DFT results

| formula | symmetry | case | theory | ionisation energy [eV] |
|---|---|---|---|---|
| rutile MgF2 (100) surface | P4_2/mnm, #136 | 11.6 Å thick film | DFT (LDA) | 9.83 |